Formula; Space group; Method; Result
BaC₂; C2/c; r2SCAN meta-GGA; "electron density of states mass 0.64 m_e; effective density of conduction states at 300 K 1.3e+19 per cm³; distance to the next conduction band 2.81 eV; hole mass 3.5 m_e; hole density of states mass 7.4 m_e; effective density of valence states at 300 K 5.1e+20 per cm³"
Cs2La2Ti3O10; Fmm2; r2SCAN meta-GGA; "electron density of states mass 1.2 m_e; effective density of conduction states at 300 K 3.4e+19 per cm³; distance to the next conduction band 0.27 eV; hole mass 2.9 m_e; hole density of states mass 6.0 m_e; effective density of valence states at 300 K 3.7e+20 per cm³"
Ir₆Ba₇O₁₉; C2/m; r2SCAN meta-GGA; "electron density of states mass 5.6 m_e; effective density of conduction states at 300 K 3.3e+20 per cm³; distance to the next conduction band of its spin 0.16 eV; hole mass 4.5 m_e; hole density of states mass 5.8 m_e; effective density of valence states at 300 K 3.5e+20 per cm³"
Ag₂CaBa₂S₄; C2/m; r2SCAN+rVV10; "electron density of states mass 0.38 m_e; effective density of conduction states at 300 K 6e+18 per cm³; distance to the next conduction band 0.43 eV; hole mass 0.81 m_e; hole density of states mass 1.2 m_e; effective density of valence states at 300 K 3.5e+19 per cm³"
TaRbCl₆; C2/c; r2SCAN+rVV10; "electron density of states mass 3.9 m_e; effective density of conduction states at 300 K 1.9e+20 per cm³; distance to the next conduction band 0.00 eV; hole mass 6.7 m_e; hole density of states mass 16 m_e; effective density of valence states at 300 K 1.7e+21 per cm³"
NpLi₂F₈; I4/mmm; r2SCAN meta-GGA; "electron density of states mass 21 m_e; effective density of conduction states at 300 K 2.5e+21 per cm³; distance to the next conduction band of its spin 0.00 eV; distance to the conduction bottom of the other spin 0.74 eV; hole mass 14 m_e; hole density of states mass 10 m_e"
CoAgF₅; C2/m; r2SCAN+U; "electron density of states mass 7.7 m_e; effective density of conduction states at 300 K 5.3e+20 per cm³; distance to the next conduction band of its spin 0.71 eV; hole mass 2.3 m_e; hole density of states mass 3.6 m_e; effective density of valence states at 300 K 1.7e+20 per cm³"
TiAg₄S₄; I-42m; r2SCAN meta-GGA; "electron density of states mass 1.5 m_e; effective density of conduction states at 300 K 4.7e+19 per cm³; distance to the next conduction band 0.42 eV; hole mass 1.3 m_e; hole density of states mass 3.5 m_e; effective density of valence states at 300 K 1.6e+20 per cm³"
Nb₃SBr₃Cl₄; P3m1; r2SCAN+rVV10; "electron density of states mass 5.6 m_e; effective density of conduction states at 300 K 3.3e+20 per cm³; distance to the next conduction band 0.66 eV; hole mass 6.9 m_e; hole density of states mass 9.9 m_e; effective density of valence states at 300 K 7.8e+20 per cm³"
TiLi₃NaS₄; P-43m; r2SCAN meta-GGA; "electron density of states mass 8.0 m_e; effective density of conduction states at 300 K 5.6e+20 per cm³; distance to the next conduction band 0.00 eV; hole mass 1.9 m_e; hole density of states mass 4.8 m_e; effective density of valence states at 300 K 2.7e+20 per cm³"
Zn₄Yb₈Ba₅O₂₁; I4/m; r2SCAN meta-GGA; "electron density of states mass 24 m_e; effective density of conduction states at 300 K 3e+21 per cm³; distance to the next conduction band of its spin 0.00 eV; hole mass 2.9 m_e; hole density of states mass 3.6 m_e; effective density of valence states at 300 K 1.7e+20 per cm³"
Zn2VO4(OH); Pnma; r2SCAN meta-GGA; "electron density of states mass 6.2 m_e; effective density of conduction states at 300 K 3.9e+20 per cm³; distance to the next conduction band 0.00 eV; hole mass 2.5 m_e; hole density of states mass 3.1 m_e; effective density of valence states at 300 K 1.4e+20 per cm³"
C₄H₄N₂O₂; Pbca; r2SCAN+rVV10; "electron density of states mass 2.4 m_e; effective density of conduction states at 300 K 9.6e+19 per cm³; distance to the next conduction band 0.14 eV; hole mass 3.9 m_e; hole density of states mass 5.3 m_e; effective density of valence states at 300 K 3e+20 per cm³"
MnAgLiCl₆; P-31c; r2SCAN+U; "electron density of states mass 4.1 m_e; effective density of conduction states at 300 K 2.1e+20 per cm³; distance to the next conduction band of its spin 0.00 eV; distance to the conduction bottom of the other spin 2.30 eV; hole mass 1.0 m_e; hole density of states mass 2.2 m_e"
RbInUBr6; P-31c; r2SCAN+U; "electron density of states mass 14 m_e; effective density of conduction states at 300 K 1.3e+21 per cm³; distance to the next conduction band of its spin 0.00 eV; distance to the conduction bottom of the other spin 0.99 eV; hole mass 4.6 m_e; hole density of states mass 3.3 m_e"
UCs₂Sb₂S₆; C2/m; r2SCAN+rVV10; "electron density of states mass 26 m_e; effective density of conduction states at 300 K 3.2e+21 per cm³; distance to the next conduction band 0.05 eV; hole mass 1.7 m_e; hole density of states mass 2.9 m_e; effective density of valence states at 300 K 1.2e+20 per cm³"